With r2SCAN+rVV10, we obtain for 6-layer WS2 in AbA CaC BcB CaC AbA BcB stacking (site order: bottom to top, uppercase = anion) an interlayer distance between the facing atomic planes of layers 1 and 2 from the bottom of 3.132 Å, an interlayer distance between the facing atomic planes of layers 2 and 3 from the bottom of 3.121 Å, an interlayer distance between the facing atomic planes of layers 3 and 4 from the bottom of 3.119 Å, an interlayer distance between the facing atomic planes of layers 4 and 5 from the bottom of 3.121 Å and an interlayer distance between the facing atomic planes of layers 5 and 6 from the bottom of 3.132 Å.
With rev-vdW-DF2, we obtain for 4L GaSe (stacking sequence AbbA CaaC AccA CbbC, from the bottom) (site order: bottom to top, uppercase = anion) (remark: not checked against measurements; sensitive to the choice of valence shells) an interlayer distance between the facing atomic planes of layers 1 and 2 from the bottom of 3.206 Å, an interlayer distance between the facing atomic planes of layers 2 and 3 from the bottom of 3.243 Å and an interlayer distance between the facing atomic planes of layers 3 and 4 from the bottom of 3.206 Å.
Calculations on a 6-layer stack of BN in Ab Ca Ab Bc Ab Bc stacking (site order: bottom to top, uppercase = anion) with r2SCAN+rVV10 yield an interlayer distance between the facing atomic planes of layers 1 and 2 from the bottom of 3.274 Å, an interlayer distance between the facing atomic planes of layers 2 and 3 from the bottom of 3.260 Å, an interlayer distance between the facing atomic planes of layers 3 and 4 from the bottom of 3.260 Å, an interlayer distance between the facing atomic planes of layers 4 and 5 from the bottom of 3.260 Å and an interlayer distance between the facing atomic planes of layers 5 and 6 from the bottom of 3.274 Å.
Calculations on 6-layer WSe2 in the AbA–BcB–CaC–AbA–CaC–BcB stacking order (bottom to top) (site order: bottom to top, uppercase = anion) with r2SCAN+rVV10 yield an interlayer distance between the facing atomic planes of layers 1 and 2 from the bottom of 3.276 Å, an interlayer distance between the facing atomic planes of layers 2 and 3 from the bottom of 3.267 Å, an interlayer distance between the facing atomic planes of layers 3 and 4 from the bottom of 3.266 Å, an interlayer distance between the facing atomic planes of layers 4 and 5 from the bottom of 3.266 Å and an interlayer distance between the facing atomic planes of layers 5 and 6 from the bottom of 3.275 Å.